## Ga3N3OZn (space group P1), Al_{Zn}, site 1a at 0.49 0.5 0.5
r2SCAN with HSE06 band edges results
remark: further charges may be stable
transition level above valence band (+1/0): 2.58 eV

## monoclinic ZrO2 (space group P21/c), N on O's site next to Sr on Zr's site
hybrid DFT (HSE06) results
transition level above valence band (+3/+2): 1.27 eV
transition level below conduction band (+3/+2): 4.02 eV
transition level above valence band (-1/-3): 2.61 eV
transition level below conduction band (-1/-3): 2.68 eV

## Ag3Ge3P6Sn2 (space group I-43m), Se_{P}
hybrid DFT (HSE06) results
remark: further charges may be stable
transition level above valence band (+1/-1): 0.44 eV
transition level below conduction band (+1/-1): 0.06 eV

## antiperovskite Ca3OSn, H_{i}
hybrid DFT (HSE06) results
remark: further charges may be stable
transition level above valence band (+1/-1): 0.30 eV
transition level below conduction band (+1/-1): 0.07 eV

## O5S2Sm2Ti2 (space group I4/mmm), N_{S}
r2SCAN with HSE06 band edges results
remark: further charges may be stable; 4f levels left out
transition level above valence band (0/-1): 0.20 eV

## β-gallium oxide, Ge_{Ga}–V_{O} center
hybrid DFT (HSE06) results
remark: Ge_Ga–v_O(+3) is lower with its parts further apart
transition level above valence band (+3/+1): 2.16 eV
transition level below conduction band (+3/+1): 2.03 eV

## Mg3N4W (space group Pmn2_1), N_{i}
r2SCAN with HSE06 band edges results
remark: further charges may be stable
transition level above valence band (+3/+2): 0.12 eV

## amorphous Hf2Si2O5N2, Se on O's site, mean over sites
hybrid DFT (HSE06) results
remark: this method failed its lab check in oxides; a learned potential made the glass
transition level above valence band (+2/+1): 1.58 eV
transition level below conduction band (+2/+1): 2.81 eV
transition level above valence band (+1/0): 0.93 eV
transition level below conduction band (+1/0): 3.45 eV
transition level above valence band (+2/0): 1.25 eV
transition level below conduction band (+2/0): 3.13 eV

## BaGe4O9 (space group P321), Sb on Ge's site, site 6g at 0.15 0.66 0.59
DD-RSH-CAM results
remark: The perfect crystal gains by a distortion that a defect or a carrier set off in another calculation, so it is probably unstable at 0 K, and these numbers are for the undistorted form
transition level above valence band (+1/-1): 5.42 eV
transition level below conduction band (+1/-1): 2.09 eV

## Al3O3N (space group R-3m), C on O's site
r2SCAN with HSE06 band edges results
remark: further charges may be stable
transition level above valence band (+4/+3): 0.56 eV

## CuNb3O8 (space group P2_1/c), W_{Nb}, site 4e at 0.25 0.75 0.42
r2SCAN with HSE06 band edges results
remark: further charges may be stable
transition level above valence band (+1/0): 1.43 eV
transition level below conduction band (+1/0): 0.35 eV

## zinc-blende Ge0.5Si0.5, F_{i}
hybrid DFT (HSE06) results
transition level above valence band (+1/-1): 0.38 eV
transition level below conduction band (+1/-1): 0.72 eV

## CuMgO4V (space group Cmcm), vanadium-on-magnesium antisite
r2SCAN with HSE06 band edges results
remark: further charges may be stable
transition level above valence band (+2/+1): 0.52 eV
transition level below conduction band (+2/+1): 2.12 eV
transition level above valence band (+1/0): 1.43 eV
transition level below conduction band (+1/0): 1.21 eV

## Tl2HfSe3 (space group P21/m), interstitial Tl
hybrid DFT (HSE06) results
remark: further charges may be stable
transition level above valence band (+1/-1): 0.82 eV
transition level below conduction band (+1/-1): 0.20 eV

## InN (space group F-43m), interstitial N
hybrid DFT (HSE06) results
remark: further charges may be stable
transition level above valence band (+2/+1): 0.36 eV
transition level below conduction band (+2/+1): 0.11 eV

## Li5TaO5 (space group C2/m), W on Ta's site
r2SCAN with HSE06 band edges results
transition level above valence band (+1/0): 3.85 eV
transition level below conduction band (+1/0): 1.51 eV
transition level above valence band (0/-1): 4.61 eV
transition level below conduction band (0/-1): 0.76 eV

## zincite (zinc oxide), Cr_{Zn}
hybrid DFT (HSE06) results
remark: further charges may be stable
transition level above valence band (+2/+1): 1.48 eV
transition level below conduction band (+2/+1): 1.05 eV

## Ga2AlSb3 (space group I-4m2), O on Sb's site, site 4f at 0 0.5 0.58
hybrid DFT (HSE06) results
remark: further charges may be stable
transition level above valence band (+1/-1): 0.66 eV
transition level below conduction band (+1/-1): 0.52 eV
transition level above valence band (-1/-2): 1.07 eV
transition level below conduction band (-1/-2): 0.11 eV

## Ba2AlNbO6 (space group Fm-3m), Nb on Al's site
r2SCAN with HSE06 band edges results
remark: further charges may be stable
transition level above valence band (+2/+1): 3.72 eV
transition level below conduction band (+2/+1): 0.77 eV
transition level above valence band (+1/0): 3.80 eV
transition level below conduction band (+1/0): 0.69 eV
transition level above valence band (0/-1): 3.87 eV
transition level below conduction band (0/-1): 0.62 eV

## Al2Cs3Sb3 (space group P2_1/m), Cr_{Al}
DD-RSH-CAM results
transition level above valence band (+1/0): 0.16 eV
transition level below conduction band (+1/0): 1.30 eV
transition level above valence band (0/-1): 0.45 eV
transition level below conduction band (0/-1): 1.00 eV
transition level above valence band (-1/-2): 1.42 eV
transition level below conduction band (-1/-2): 0.03 eV

## lithium niobate-type magnesium titanate, V_{Mg}
hybrid DFT (HSE06) results
transition level above valence band (+4/+3): 0.46 eV
transition level below conduction band (+4/+3): 4.65 eV
transition level above valence band (+2/+1): 1.14 eV

## Ag2CdS3SeSn (space group Cm), V_{S}, site 4b at 0.37 0.26 0.24
hybrid DFT (HSE06) results
remark: further charges may be stable
transition level above valence band (+2/0): 0.24 eV
transition level below conduction band (+2/0): 0.88 eV

## IrSbAs (space group P21/c), Te on As's site
DD-RSH-CAM results
remark: further charges may be stable
transition level above valence band (+1/-1): 0.65 eV
transition level below conduction band (+1/-1): 0.44 eV

## CaSeO4 (space group I41/a), interstitial O
r2SCAN with HSE06 band edges results
transition level above valence band (+2/+1): 1.24 eV